First-principles data

crystal & space group & method & K$_{0}$ [GPa] \\
\hline
InAl$_{2}$P$_{2}$As & #156 & GFN1-xTB (tight binding) & 66 \\
MgZrPdZn & #216 & PBEsol & 114 \\
Mg$_{2}$AgAu$_{4}$ & #139 & PET-OMat-S (machine-learned potential) & 90 \\
HfTiZn$_{4}$ & #47 & SevenNet-l3i5 (machine-learned potential) & 125 \\
Sc$_{2}$TiGaC & #123 & PET-OMat-S (machine-learned potential) & 113 \\
KGeO$_{6}$I & #149 & PBEsol0 & 67 \\
Al$_{4}$P$_{3}$As & #38 & PBEsol & 83 \\
SnGeSi$_{4}$ & #119 & GFN1-xTB (tight binding) & 79 \\
CaSnSe$_{2}$ & #123 & PET-MAD-S 1.6 (machine-learned potential) & 52 \\
SrCaZnAs$_{2}$ & #36 & PBEsol & 49 \\
Ti$_{2}$AgAl$_{8}$ & #123 & EAM (force field) & 72 \\
Ba2ScTiO6 & Fm-3m & r2SCAN & 152 \\
La$_{2}$TaNb$_{3}$Ru$_{4}$ & #21 & PET-OMat-S (machine-learned potential) & 127 \\
AgAlSeTe & #24 & PET-OMAD-S (machine-learned potential) & 51 \\
ZrHfO$_{4}$ & #88 & PET-OMAD-S (machine-learned potential) & 182 \\
TaNbVSi$_{6}$ & #3 & PBEsol & 189 \\